DFT results

| Crystal | Space group | Theory | Remark | Mixing energy relative to SiO₂ and GeO₂ in the P6222 structure [meV per atom] |
|---|---|---|---|---|
| Si2GeO6 | C222 | HSE03 | doubtful: it includes the strain energy of another functional's geometry | 3.428 |